Computed values

compound; space group; system; functional; remark; result
perovskite KMgF3; Pm-3m; +1% biaxial strain in the (001) plane; PBE; -; calculated minimum direct band gap 7.519 eV
ZrW2TiSi4 (zirconium tungsten titanium silicide); Pm, no. 6; ε_biax = -1.5% in the (001) plane; PBE; -; "distance from tungsten to the furthest atom in its first coordination sphere 2.701 angstrom; perpendicular strain ε⊥ along the (001) normal 1.627 %"
GeSi7; Amm2, no. 38; P = 1.5 GPa; Tersoff (force field); without LO-TO splitting; maximum zone-center phonon frequency (no LO-TO splitting) 539 cm^-1
In3AlN2Sb2; Pmm2, no. 25; -1.6% uniaxial strain parallel to [010]; PBEsol; -; "distance from antimony to the furthest atom in its first coordination sphere 3.298 angstrom; average lateral strain 0.646 %"
SrCaZr2O6 (strontium calcium zirconium oxide); P4/mmm, no. 123; -; PBE; -; volume per atom 14.3 A^3/atom
In6AlBN2P6; Imm2; +2.25% uniaxial strain along [010]; PBE; -; "distance from nitrogen to the furthest atom in its first coordination sphere 2.254 angstrom; average lateral strain -0.630 %"
PbSi3C2Ge2; P3m1, no. 156; P = 12 GPa; PBEsol; -; calculated electronic band gap 0.00 eV
AlGa2P2As; Imm2, no. 44; -; r2SCAN; -; calculated minimum direct band gap 1.996 eV